r2SCAN meta-GGA gives titanium incorporated on the tantalum sublattice (Ti_Ta) (site 1 of 2) in Ta4Cr3C7 (R3) (site fraction 1/8) (remark: doubtful: two programs disagree under PBEsol) a N(E) within ~0.4 eV of E_F of 0.287 states/eV per atom and a total magnetic moment per cell of 14.66 Bohr magnetons. HSE06 hybrid DFT gives Ba2Pt3Ga (Pmm2) a N(E) within ~0.4 eV of E_F of 0.400 states/eV per atom. HSE06 hybrid DFT gives a neutral sulfur vacancy (V_S) (site 2 of 2) in Sc8CS4 (R-3m) (26-atom supercell) a N(E) within ~0.4 eV of E_F of 0.502 states/eV per atom. optB88-vdW gives SrNiCuZn (R3m) a N(E) within ~0.4 eV of E_F of 0.492 states/eV per atom. r2SCAN meta-GGA gives Ga substituting for Ge (site 4 of 4) in Sn5Ge7 (P-4m2) (1 in 14) a N(E) within ~0.4 eV of E_F of 0.136 states/eV per atom. WC predicts that Ba4ScBi3O12 (Im-3m) has a N(E) within ~0.4 eV of E_F of 0.162 states/eV per atom. r2SCAN meta-GGA predicts that indium incorporated on the gallium sublattice (In_Ga) in Mg6ZnGa (Amm2) (site fraction 1/8) has a N(E) within ~0.4 eV of E_F of 0.352 states/eV per atom. GGA-PBEsol predicts that molybdenum incorporated on the niobium sublattice (Mo_Nb) (site 1 of 2) in ZrNb2WN4 (P3m1) (site fraction 1/8) has a N(E) within ~0.4 eV of E_F of 0.320 states/eV per atom. r²SCAN+rVV10+SOC gives zirconium incorporated on the hafnium sublattice (Zr_Hf) in Hf2GaN (R-3m) (site fraction 1/14) a N(E) within ~0.4 eV of E_F of 0.329 states/eV per atom. HSE06 hybrid DFT predicts that platinum incorporated on the palladium sublattice (Pt_Pd) in ScPd2Zn3 (P6/mmm) (x_Pt = 8.33%) has a N(E) within ~0.4 eV of E_F of 0.448 states/eV per atom. BEEF-vdW gives a neutral nickel vacancy (V_Ni) in TaNi (P4/mmm) (32-atom supercell) a N(E) within ~0.4 eV of E_F of 0.939 states/eV per atom. r2SCAN meta-GGA gives Ga substituting for Pt in LaPtCu4 (F-43m) (1 in 4) a N(E) within ~0.4 eV of E_F of 0.428 states/eV per atom. r²SCAN+SOC predicts that a neutral titanium vacancy (V_Ti) in TiAuIn2 (P4/mmm) (32-atom supercell) has a N(E) within ~0.4 eV of E_F of 0.529 states/eV per atom. HSE06 hybrid DFT predicts that AlB2-type ZrB2 has a N(E) within ~0.4 eV of E_F of 0.091 states/eV per atom. GGA-PBEsol gives Ti3TaCo4Si4 (Pmm2) a N(E) within ~0.4 eV of E_F of 0.837 states/eV per atom. DFT-LDA gives SrFeRhAs2 (I-4m2) a N(E) within ~0.4 eV of E_F of 0.540 states/eV per atom. mBEEF predicts that FeRh2S4 (I4_1/amd) has a N(E) within ~0.4 eV of E_F of 0.646 states/eV per atom. vdW-DF-cx predicts that HfNbSeTe3 (Pm) has a N(E) within ~0.4 eV of E_F of 0.515 states/eV per atom. GGA-PBEsol predicts that a neutral yttrium vacancy (V_Y) in Y2ScGa9 (P4/mmm) (48-atom supercell) has a N(E) within ~0.4 eV of E_F of 0.390 states/eV per atom. r2SCAN meta-GGA predicts that neutral titanium on the niobium site (Ti_Nb) (next to 8 Nb) in TiTa2Nb5 (I4/mmm) (32-atom supercell) has a N(E) within ~0.4 eV of E_F of 1.491 states/eV per atom. vdW-DF-C09 gives TiWMo4Cr2C8 (Fmm2) a N(E) within ~0.4 eV of E_F of 0.456 states/eV per atom. MS2 predicts that Nb6C5N (P-31m) has a N(E) within ~0.4 eV of E_F of 0.423 states/eV per atom. GGA-PBEsol gives a neutral silicon self-interstitial (Si_i) in Ge5Si4C (Cm) (30-atom supercell) a N(E) within ~0.4 eV of E_F of 0.145 states/eV per atom. HSE06 hybrid DFT gives cadmium incorporated on the indium sublattice (Cd_In) in rock-salt InAs (Fm-3m) (site fraction 1/16) (remark: doubtful: this method may have relaxed the cell to another structure than the given one) a N(E) within ~0.4 eV of E_F of 0.463 states/eV per atom. HSE06 hybrid DFT predicts that neutral platinum on the silicon site (Pt_Si) (5-fold site) in BaPtSi3 (I4mm) (25-atom supercell) has a N(E) within ~0.4 eV of E_F of 0.258 states/eV per atom. GGA-PBEsol predicts that a neutral Al vacancy (site 2 of 2) in NbPt12Al3 (P4/mmm) (32-atom cell) has a N(E) within ~0.4 eV of E_F of 0.563 states/eV per atom. HISS predicts that aluminum incorporated on the silicon sublattice (Al_Si) in YRh4Si2 (P4_2/mnm) (site fraction 1/8) has a N(E) within ~0.4 eV of E_F of 0.399 states/eV per atom. BEEF-vdW predicts that Ni4AgIn (F-43m) (remark: not the ground state; doubtful) has a N(E) within ~0.4 eV of E_F of 0.998 states/eV per atom. optB88-vdW gives a neutral lanthanum vacancy (V_La) in La2ScPt3Si4 (P-4m2) (30-atom supercell) a N(E) within ~0.4 eV of E_F of 0.493 states/eV per atom. r2SCAN meta-GGA gives neutral titanium on the gallium site (Ti_Ga) (next to 1 Cu, 3 Ga and 7 Ti) in Ti3CuGa3 (C2/m) (42-atom supercell) a N(E) within ~0.4 eV of E_F of 0.691 states/eV per atom. DFT-LDA gives Cu2ZrTe3 (C2/m) a N(E) within ~0.4 eV of E_F of 0.124 states/eV per atom. rVV10 predicts that Nb2AgF12 (P-1) has a N(E) within ~0.4 eV of E_F of 0.214 states/eV per atom, a polycrystalline shear modulus in the Voigt-Reuss-Hill approximation of 7.99 GPa, a polycrystalline Young's modulus (Hill) of 20.86 GPa and a Poisson's ratio from the Hill-averaged bulk and shear moduli of 0.306.